Simulation summary

| compound | symmetry | method | bottom of the unoccupied 4f states (r2SCAN+U) [eV] | r2SCAN+U energy of the highest occupied 4f state [eV] |
|---|---|---|---|---|
| EuB2O3F2 | P31m | r²SCAN+U, with Eu²⁺ and U = 5 eV | 13.8 | 2.7 |
| EuO2C2N2 | Fdd2 | r²SCAN+U, with Eu²⁺ and U = 5 eV | 13.1 | 2.2 |